Computed values

## tetragonal Li3Ag4CuCd4In8S20 (I-4)
r2SCAN results
electronic part of the relative permittivity at the r²SCAN level: 6.51

## monoclinic ZnGa5ZrN7 (P2_1)
RPBE results
remark: +2.20 eV on another face
DFT-RPBE adsorption energy E_ads of C: 3.27 eV

## triclinic Ba3Fe3N5 (100) (P-1)
r2SCAN results
remark: on (100), next to Ba and Fe
ΔE‡_diss from H2(g) (r²SCAN): 0.83 eV

## Li2MgHfO4 (P-4m2)
r2SCAN results
E_f: -2.99 eV per atom

## monoclinic AgRh2O4 (P2/m)
r2SCAN results
crystal density: 6.25 g/cm3
decomposition energy (negative if stable): 106 meV per atom
crystal binding energy relative to isolated atoms: 4.30 eV per atom
total density of states (TDOS) at EF: 0.27 per eV per atom

## K3PtO4 (P4/mmm)
r2SCAN results
maximum local moment m_max: 0.89 μ_B
saturation magnetization: 0.00 T
FM stabilisation energy against the most favourable competing order: -38 meV per magnetic atom

## Ac2CuO4 (Pbcm)
r2SCAN results
bulk modulus K: 122 GPa

## BaTbCuTeS2 (Pnma)
r2SCAN results
E_f: -1.80 eV per atom

## orthorhombic Cs2Th2Se5 (011) (Cmc2_1)
r2SCAN+rVV10 results
E_surf: 0.51 J/m²

## AgAlP2S6 (P21)
r2SCAN+rVV10 results
calculated energy gap: 2.18 eV

## NiC2O4 (P21/c)
r2SCAN+U results
maximum local moment m_max: 1.70 μ_B
saturation magnetization: 0.00 T
FM stabilisation energy against the most favourable competing order: -18 meV per magnetic atom

## orthorhombic WMoS4 (Pmma), interstitial H atom (H_i)
the study of a defect (r2SCAN+rVV10, against HSE06's band edges) results
ΔEf of the defect at midgap under optimal growth conditions for its formation: 2.10 eV

## rhombohedral LuGaF6 (R-3)
r2SCAN results
net spin moment: 0.00 μB/atom

## orthorhombic Rh7PdZn6Te (Pmm2)
r2SCAN results
V/N: 14.3 A^3/atom

## AgGePH3Br3 (Cc)
HSE06 results
calculated energy gap: 3.32 eV

## tetragonal CdAl2SiSb4 (I-42m)
G0W0 with spin-orbit coupling results
calculated energy gap: 1.42 eV

## orthorhombic YOs2B2 (111) (Fddd)
RPBE results
RPBE E_ads(N2, molecular): -1.08 eV

## hexagonal CsCdAs (P6_3/mmc)
r2SCAN results
electronic part of the relative permittivity at the r²SCAN level: 12.66

## AlB2-type titanium diboride (10-12)
r2SCAN results
work function Φ: 4.06 eV
measured: TiB2 (P6/mmm): work function = 3.95 eV (probably effective work function, thermionic emission)

## SrAs2O6 (P-31m)
DD-r2SCANH with spin-orbit coupling results
calculated energy gap: 7.27 eV

## monoclinic Cu2ZnSiSeS3 (Cm)
r2SCAN results
bulk modulus K: 84 GPa

## rhombohedral Sr2Pd2Au15 (R-3m)
r2SCAN results
V/N: 19.6 A^3/atom

## trigonal Nb3V8S21 (P-3)
r2SCAN results
remark: the magnetic order is undecided
maximum local moment m_max: 1.72 μ_B
saturation magnetization: 0.00 T

## Ir2(SO4)3 (P21/c)
HSE06 results
calculated minimum direct band gap: 3.80 eV
bandgap calculated with spin–orbit coupling (SOC): 3.73 eV
crystal density: 5.48 g/cm3
decomposition energy (negative if stable): 12 meV per atom